DFT results

- Pr2LaK3Te6 (space group C2/m, #12): r²SCAN+rVV10 V/N 37.7 Å3/atom
- Sr4SnN4 (space group P-1): r2SCAN single-crystal elastic constant C24 7.3 GPa, single-crystal elastic constant C25 12.5 GPa, single-crystal elastic constant C26 -0.9 GPa, single-crystal elastic constant C34 -8.1 GPa, single-crystal elastic constant C35 -1.6 GPa, single-crystal elastic constant C36 -0.2 GPa
- MnRb2H5 (space group P4/mmm, #123): r²SCAN shifted to the HSE06 gap refractive index perpendicular to the c axis at 589 nm 1.78, c-axis refractive index at 589 nm 2.09
- Cr2MnSe6 (space group C2/m, #12): r²SCAN+rVV10 (remark: metallic, and in good metals electrons carry most of the heat) bulk modulus divided by modulus of rigidity 2.22, longitudinal sound velocity 3.58 km/s, transverse sound velocity 1.90 km/s, Debye velocity 2.12 km/s, Θ_D 231 K, theoretical minimum κ_L 0.55 W/(m·K)
- Ti2CrGa (space group P4/mmm): r2SCAN unscreened free-carrier plasma energy ħω_p 3.03 eV, minimum unscreened plasma energy over polarizations 1.12 eV, energy of the lowest plasmon mode 17.35 eV, fraction of incident sunlight absorbed by an opaque specimen 46 %, luminous transmittance of a 10 nm thick film 17 %, spectral width of the hyperbolic regime 0.06 eV
- RaPb2S3 (space group Immm): r²SCAN+rVV10 splitting of the top two valence bands 0.64 eV
- Bi2CmO4Br (space group P4/mmm): r2SCAN separation of the two highest valence bands in the VBM spin channel 0.68 eV
- Ga2PtTi2 (space group P4/mbm, #127): r2SCAN mean atoms-in-molecules (AIM) basin volume for Ti 11.1 Å^3, mean atoms-in-molecules (AIM) basin volume for Pt 24.2 Å^3, mean atoms-in-molecules (AIM) basin volume for Ga 16.1 Å^3
- SeF (space group P1, #1): r²SCAN+rVV10 mean atoms-in-molecules (AIM) basin volume for Se 25.0 Å^3, mean atoms-in-molecules (AIM) basin volume for F 15.5 Å^3
- RbCrVS3 (space group P21/m): r2SCAN m_e* along b 1.5 m_e, electron effective mass along [101] 9.9 m_e
- 1T-TiSeS: r²SCAN+rVV10 interband imaginary permittivity ε″ at 3 eV 6.5, interband imaginary permittivity ε″ at 5 eV 9.4
- TiCrCuS4 (space group P2, #3): r2SCAN separation of the two highest valence bands in the VBM spin channel 0.30 eV
- Ga3Sc9O2 (space group P-3m1, #164): r2SCAN electronic density of states at the Fermi level N(E_F) 0.51 per eV per atom
- La4PtAg (space group F-43m): r2SCAN Fermi-level density of states g(E_F) in the presence of SOC 1.04 per eV per atom
- InZrHf2N (space group P4/mmm, #123): r2SCAN V/N 18.0 Å3/atom
- LaAs2 (space group P21/c): r²SCAN+rVV10 single-crystal elastic constant C11 116 GPa, single-crystal elastic constant C12 45.4 GPa, single-crystal elastic constant C13 46.5 GPa, single-crystal elastic constant C22 106 GPa, single-crystal elastic constant C23 40.9 GPa, single-crystal elastic constant C33 128 GPa
- Sc2Ni6Al (space group P-3m1): r2SCAN reflectivity at 450 nm 58 %, reflectivity at 550 nm 59 %, reflectivity at 633 nm 62 %, reflectivity at 650 nm 63 %
- IrY4SeS2 (space group P2/m, #10): r2SCAN plasma energy ħω_p 3.07 eV, r.m.s. Fermi speed 3.53 ×10⁵ m/s, ρλ 19.9 ×10⁻¹⁶ Ω m², smallest principal plasma frequency 2.95 eV, largest principal plasma frequency 3.15 eV, resistivity–mean free path product along the best axis 18.3 ×10⁻¹⁶ Ω m²
- TaPd8Zn2 (space group C2/m): r2SCAN V/N 14.8 Å3/atom
- InNbTa2 (space group P4/mmm, #123): r2SCAN ρλ along the worst axis 22.7 ×10⁻¹⁶ Ω m²
- Fe2IrSi (space group Immm): r2SCAN magnetic moment at the Fe site 2.79 μ_B, magnetic moment at the Ir site 0.24 μ_B, magnetic moment at the Si site -0.08 μ_B
- ZrCrCeO6 (space group P4_2nm, #102): r²SCAN+U magnetic moment at the Ce site 0.05 μ_B, magnetic moment at the Cr site 1.77 μ_B
- AcBeGeH (space group P3m1): r2SCAN mean atoms-in-molecules (AIM) basin volume for Ac 24.4 Å^3, mean atoms-in-molecules (AIM) basin volume for Be 4.0 Å^3, mean atoms-in-molecules (AIM) basin volume for Ge 33.5 Å^3, mean atoms-in-molecules (AIM) basin volume for H 8.1 Å^3
- W2V4Nb3 (space group P-3m1, #164): r2SCAN V/N 15.4 Å3/atom
- TlV5Se8 (space group Cm): r²SCAN shifted to the HSE06 gap calculated blueshift of the absorption onset from the bandgap 0.07 eV, energy at which direct absorption first reaches 10 per micrometre 1.15 eV, α at 589 nm (direct transitions only) 29 per μm, ideal solar cell efficiency for a 0.5 μm thick absorber with direct absorption only 26.2 %
- MoGaSr2O6 (space group P2_1/c, #14): r²SCAN+U V/N 12.1 Å3/atom
- Pt2V4CN (space group P-3m1, #164): r2SCAN Fermi-level density of states g(E_F) in the presence of SOC 0.62 per eV per atom, cohesive energy per atom with spin-orbit coupling (SOC) 5.94 eV atom⁻¹
- Pt2SrGeSi (space group P4/nmm, #129): r2SCAN (remark: metallic, and in good metals electrons carry most of the heat) bulk modulus divided by modulus of rigidity 3.19, longitudinal sound velocity 4.13 km/s, transverse sound velocity 1.94 km/s, Debye velocity 2.19 km/s, Θ_D 244 K, theoretical minimum κ_L 0.63 W/(m·K)
- CdNi (space group Fd-3m, #227): r2SCAN C_abs/V of a small sphere in water (400–700 nm) 18 μm²/μm³, C_abs/V of a small sphere in water (700–1350 nm) 4.4 μm²/μm³
- MgIn5 (space group P4/mmm): r2SCAN C_abs/V of a small sphere in water (400–700 nm) 3.6 μm²/μm³, C_abs/V of a small sphere in water (700–1350 nm) 0.96 μm²/μm³
- AgPd3La2Sb4 (space group P-4m2, #115): r2SCAN reflectivity at 450 nm 49 %, reflectivity at 550 nm 50 %, reflectivity at 633 nm 50 %, reflectivity at 650 nm 49 %
- SnRhRuMn (space group F-43m, #216): r2SCAN reflectivity at 450 nm 50 %, reflectivity at 550 nm 47 %, reflectivity at 633 nm 47 %, reflectivity at 650 nm 47 %